Computed values

compound	method	remark	formation energy when neutral (Mo-rich, with Fe from bcc Fe) [eV]	formation energy when neutral (Te-rich, with Fe from bcc Fe) [eV]
Fe-for-Te substitution in a freestanding 2H-phase MoTe₂ monolayer	rev-vdW-DF2	a lower bound, as the guest's own compounds aren't counted; not checked against measurements	2.96	3.23